DFT results

[RPBE] W substituting for Ni at the (101) twin boundary in MnP-type NiSi, one solute atom per 1.01 nm² (remark: not checked against measurements; the fracture surfaces are metastable): Rice-Wang change in cleavage work per impurity atom (negative when embrittling), impurity at its minimum-energy site on either cleaved surface = -0.86 eV
[r2SCAN] Ag diffusion along the coincident-site Cu(111)/SiO₂(0001) heterointerface (O-terminated α-quartz SiO₂), matched at 4:1 surface cells, rotated by 0°, SiO2 strained by 2.8% and 2.8% (remark: this method missed its lab check; an idealized interface): Em of the substitutional Ag–Cu vacancy pair along [1̄01] = 1.29 eV, Em of the substitutional Ag–Cu vacancy pair along [12̄1] = 1.29 eV, Em of the Ag interstitial/interstitialcy along [1̄01] = 1.54 eV, Em of the Ag interstitial/interstitialcy along [12̄1] = 1.54 eV